LAK predicts that SrPbSn2O6 (space group I-42m) (+3% biaxial strain in the (100) plane) has an electron effective mass of 0.39 m0.